Computed values

With HSE, we obtain for the Vac$_{\mathrm{B}}$-Si$_{\mathrm{B}}$ associate in cubic BN (boron nitride) in F$\bar{4}$3m (charge +1, spin 3/2, about Cs symmetry, nucleus: B with 4 N at 1.53 to 1.58 Å, 3.1 Å from the atom with the most spin, mean of 4 alike) (remark: in a test radical the isotropic part was over 25% off the all-electron value) a smallest-magnitude principal value of the ¹¹B hyperfine tensor of -4.62 MHz, a middle ¹¹B hyperfine tensor eigenvalue (ordered by magnitude) of -7.46 MHz, a largest-magnitude principal value of the ¹¹B hyperfine tensor of -8.20 MHz and a core-polarization contribution to the ¹¹B isotropic hyperfine coupling constant of 0.61 MHz.